DFT results

compound, symmetry, case, theory, formation energy [eV/atom]
Rh2WO7, P21/c, -, r2SCAN+rVV10, -1.46
TaSiO4, P3, -, DFT (r2SCAN), -2.91
In2RuO6, P321, -, DFT (r2SCAN), -1.38
orthorhombic PtAu2MoO6, #29, no spin, DFT (r2SCAN), -0.96
tetragonal Cs4TlCl6, #128, -, r2SCAN+rVV10, -1.95
Y2MnBBi, C2/m, -, r2SCAN+rVV10, -0.58
tetragonal NiPtS2, #76, -, r2SCAN+rVV10, -0.49
triclinic BaAg2MnO6, #1, -, DFT (r2SCAN), -1.35
monoclinic PtTiTe4, #10, -, DFT (r2SCAN), -0.54
cubic Sr4TaP, #216, -, DFT (r2SCAN), -0.25
monoclinic Bi2O5, #15, no spin, r2SCAN+rVV10, -0.81
orthorhombic SnSb2Se3S, #62, -, r2SCAN+rVV10, -0.34
V4MnFe3, P4/mmm, -, DFT (r2SCAN), -0.11
orthorhombic CoRhBi, #63, -, r2SCAN+rVV10, 0.14
orthorhombic Mo3N4, #57, -, DFT (r2SCAN), -0.52
hexagonal Ti9PbSi2C6, #194, -, DFT (r2SCAN), -0.88